Computed values

Calculations on one Xe atom in a-Si:H with 10 at.% H (H₁₂Si₁₀₈ model) (at one cell's bottleneck, in a ring of 11 Si atoms, centred 2.19 Å from the nearest atom of the undisturbed glass, closest contact Xe to Si 2.90 Å) with r²SCAN on r²SCAN+rVV10 geometries (remark: not checked against measurements; a learned potential made the glass; bonds of the glass change; a lower path may be missing) yield an energy barrier for permeation from the gas phase to the highest saddle point on the most favourable path through the glass of 6.58 eV and a migration energy E_m (deepest site to the peak of the lowest-barrier path across the glass) of 6.21 eV. Calculations on an ordered monolayer of the sulfonic acid C8H18O3S (R-SO3H → RSO3* + ½ H2, R = octyl) on bare NiAl(110) (4.33 molecules per nm², 1 per cell) with rev-vdW-DF2 (remark: this kind of calculation missed its lab check) yield a monolayer thickness (top atom of the uncoated surface to top atom of the molecules, excluding H) of 11.4 Å.